Calculated properties

crystal & symmetry & case & theory & result \\
\hline
(001) BaAgSi surface & P2$_1$3 & t$_{film}$ = 13.6 Å & PET-MAD-S 1.6 (machine-learned potential) & surface energy σ 0.85 J/m² \\
(110) HfZr$_2$Cu surface & P4/mmm & t$_{film}$ = 6.7 Å & HISS & work function 3.84 eV \\